First-principles data

Formula & Case & Method & Remark & Electrostatic potential difference (vacuum above minus vacuum below) [mV] \\
\hline
HfSSe (S-Hf-Se from the top) on SnS$_{2}$ halfway between AbC AbC and AbC BcA stacking & stacking sequence read from the bottom up, capital letters denote anions, lattice-matched by strain & HSE06-D3(BJ) on r2SCAN+rVV10 geometries & not checked against measurements & 47.1 \\